Calculated properties

With rev-vdW-DF2, we obtain for a (11-20)-oriented surface of AuBa2O2I (R-3m) (slab thickness = 4.3 Å) an ionisation energy of 3.82 eV.

With hybrid DFT (HSE06), we obtain for a neutral Lu-on-Sc antisite defect (Lu_Sc) in a sheet of ScLuS2Br2 (36-site supercell, all Δμ = 0 relative to the elemental phases) (remark: doubtful: it includes the strain energy of another functional's geometry) a defect formation energy of -0.37 eV.

Calculations on a (10-11)-oriented surface of Ni3Pt3Ir (R-3) (slab thickness = 11.0 Å) with r²SCAN+rVV10 yield a total magnetic moment per atom of 0.69 Bohr magnetons per atom.

Calculations on CuSbSTe (C2/m) with r²SCAN+D3(BJ) (remark: doubtful) yield a hole effective mass (harmonic mean over directions) of 0.241 m_0.